Calculated properties

According to RPBE//r2SCAN+rVV10, the ligand transfer F* + SiCl4 → Cl* + SiFCl3, which hands Cl to the added Al atom (originally bonded to 5 F; already with 2 Cl in place of as many F) on AlF3/α-AlF3(01-12) with one AlF3 unit added (lateral cell area of 1.92 nm²) (remark: r2SCAN+rVV10 missed its lab check on barriers; a higher saddle may lie on the way; the barrier may be largely the molecule's release from another site) has a barrier height measured from the adsorbed state of 0.85 eV and an apparent activation barrier relative to the separated reactants of 1.37 eV.

At the HSE06 on r2SCAN geometries level, a Zn atom (bonded to 4 O; 2.51 Å from the defect) at interstitial H (charge +1; as a hydroxyl; nearest metals Zn at 2.5 Å, Zn at 2.6 Å, In at 2.6 Å, In at 2.6 Å and In at 2.8 Å) in a-In–Ga–Zn–O with cation ratio In:Ga:Zn = 5:1:6 (remark: such values missed their lab check; a learned potential made the glass) shows a ⁶⁷Zn quadrupolar coupling constant C_Q of -14.0 MHz.

According to PBEsol + Boltzmann transport with a constant mean free path, CaPtP (Pmc21) (r2SCAN structure, axes a < c < b) (remark: the same calculation in r2SCAN missed its lab check; it has a gap, or nearly one, in some functional, so may be no metal; a component's sign depends on the scattering that is assumed; so anisotropic that a polycrystal's value can lie far from the mean) has an ordinary Hall effect (OHE) coefficient in a weak a-axis magnetic field at 295 K (negative for electrons) of 48.4 ×10⁻¹⁰ m³/C, a normal Hall coefficient at 295 K (low field along b, negative for n-type conduction) of 31.6 ×10⁻¹⁰ m³/C, a normal Hall coefficient at 295 K in a weak magnetic field parallel to c (negative for n-type conduction) of -46.0 ×10⁻¹⁰ m³/C and an ordinary ⟨RH⟩ (295 K, B → 0, orientation average) of 11.4 ×10⁻¹⁰ m³/C.

According to r2SCAN on r2SCAN+rVV10 geometries, an O atom (bonded to H and C, and to Ti of the surface) of intact adsorbed acetylacetone (enol) on bare C54-TiSi2(001) (coverage 0.64 per nm²) (remark: the thin slab distorts; the surface is metastable, as it has a lower form) has a net Bader charge of the oxygen atom in the ground state of -1.17 e, a Bader charge on O in the core-hole state, including the charge of the hole of -0.78 e and an increase in the adsorbate's Bader electron population with the core hole (an overestimate of the charge transfer) of 0.48.